1. V2O5 in Cmcm: G0W0@r²SCAN calculated lowest direct energy gap at the G0W0 level including spin–orbit interaction 3.26 eV, calculated difference between the direct and fundamental band gaps (G0W0+SOC) 0.31 eV
2. BiAlO₃ in P2₁2₁2₁: G0W0@r²SCAN (with r²SCAN's spin-orbit coupling added) calculated lowest direct energy gap at the G0W0 level including spin–orbit interaction 4.51 eV, calculated difference between the direct and fundamental band gaps (G0W0+SOC) 0.08 eV
3. Li₂SnTe₃ in Cmc2₁: G0W0@r²SCAN (with r²SCAN's spin-orbit coupling added) calculated lowest direct energy gap at the G0W0 level including spin–orbit interaction 2.21 eV, calculated difference between the direct and fundamental band gaps (G0W0+SOC) 0.36 eV
4. BiS₂ in C2/m: G0W0@r²SCAN (with r²SCAN's spin-orbit coupling added) calculated lowest direct energy gap at the G0W0 level including spin–orbit interaction 1.34 eV, calculated difference between the direct and fundamental band gaps (G0W0+SOC) 0.07 eV